With r2SCAN+rVV10, we obtain for monoclinic C<sub>7</sub>H<sub>10</sub>CuF<sub>6</sub>NS<sub>2</sub> (space group C2/c) a distance to the next valence band of 0.00 eV.
Calculations on tetragonal FePd<sub>5</sub>As (iron palladium arsenide) (space group P4/mmm) with r2SCAN meta-GGA yield a volume of 15.3 Å³/atom.
Calculations on rhombohedral K<sub>3</sub>VBr<sub>6</sub> (potassium vanadium bromide) (space group R-3c) with r2SCAN+U+rVV10 shifted to the HSE06 gap yield a refractive index at 589 nm (across c) of 1.83 and a refractive index at 589 nm (along c) of 1.82.
With r2SCAN meta-GGA, we obtain for Ti4Co5Al (space group P4/mmm) a mean interband ε2 from 800 to 2500 nm of 18.